First-principles data

Within DFT-PBE, LiCuCl2 (P4/mmm) (remark: without LO-TO splitting) is found to have a highest-frequency Γ mode without LO–TO splitting of 208 1/cm.

Li3PS2Se2 (P-42m) (Cmm2 ordering, 57% unlike pairs) was studied in DFT-PBE, where its transverse wave speed cT in a polycrystalline solid equals 2.152 km/s and its Debye temperature from elastic constants equals 257.5 K.

Within PET-MAD-S 1.6 (machine-learned potential), Sb7GaAs8 (Pm) (remark: without LO-TO splitting) is found to have a highest-frequency Γ mode without LO–TO splitting of 219 1/cm.

Within DFT-r2SCAN, PbZrO3 (Amm2) (+0.8% biaxial strain in the (001) plane) is found to have a maximum distance from Zr to its first-shell neighbors of 2.215 angstrom and a (001) out-of-plane strain of -0.730 %.

Nb2WMoSi8 (Cmm2) was studied in DFT-PBEsol, where its density of states N(E) averaged over approximately EF ± 0.4 eV equals 0.272 states/eV per atom.

Mo3Pt (Pm-3m) was studied in DFT (LDA), where its density of states N(E) averaged over approximately EF ± 0.2 eV equals 0.828 states/eV per atom.

W4GaS8 (F-43m) ((001) plane strained biaxially by +0.75%) was studied in DFT-PBE, where its strain energy Es equals 0.909 meV per atom and its average in-plane normal stress (+ tensile, − compressive) equals 1.145 GPa.

WReSe4 (P-6m2) was studied in rev-vdW-DF2, where its lattice parameter a equals 3.302 angstrom, its lattice parameter c equals 12.94 angstrom, its theoretical density equals 9.322 g/cm^3 and its average nearest-neighbor distance ⟨dNN⟩ equals 2.540 angstrom.

Mg2TiGeO6 (R3) was studied in BLYP (remark: doubtful: it includes the strain energy of another functional's geometry), where its ΔHf equals -2.62 eV per atom.

Within DFT-PBE, WMoSiN (R3m) (at 1.5 GPa) is found to have a density of states N(E) averaged over approximately EF ± 0.2 eV of 0.592 states/eV per atom and a mean Fermi velocity ⟨vF⟩ of 3.919 10⁵ m/s.

Within DFT-PBE, SnSi2Ge3 (I-4m2) (shear strain of +2.4% between the [100] and [001] directions) is found to have a strain energy Es of 2.347 meV per atom and a shear stress component of 1.277 GPa.

Within DFT-PBE, IrMo2Al (P4/mmm) (remark: doubtful: it includes the strain energy of another functional's geometry) is found to have a ΔHf of -0.19 eV per atom.

Within DFT-PBE, ScLuO3 (R32) is found to have a mean atomic volume of 13.0 Å³/atom.

Within DFT-PBEsol, rocksalt CsCl (in the CsBr lattice) is found to have an average high-frequency dielectric constant of 2.328. In the lab, unstrained CsCl (Pm-3m) shows an electronic permittivity of 2.6 (table mostly at 300 K).

Pb2ZrSnO6 (Amm2) was studied in DFT-PBEsol, where its energy per atom referenced to the Pmm2 atomic arrangement equals -9.527 meV per atom.

Within revPBE, Li4AsH (I4_1/a) (-2.25% [001] uniaxial strain) is found to have an electron effective mass of 0.33 m₀.